DFT results

PBEsol gives SrAgAl2Si (Imm2) (remark: without LO-TO splitting) a highest optical phonon frequency at Γ of 382 1/cm.